Computed values

compound  system  functional  closest N-Mo approach [Å]  N solute Bader net charge [e]  N solute Voronoi volume [Å3]
N interstitial at the asymmetric Σ75 (3 $\bar{4}$ 0)/(2 $\bar{1}$1 10) grain boundary in bcc Mo (52.2°)  site 76 of 147, sorted from most to least stable with an ML potential, 0.67 solute atoms nm⁻²  r2SCAN  1.95  -1.55  9.7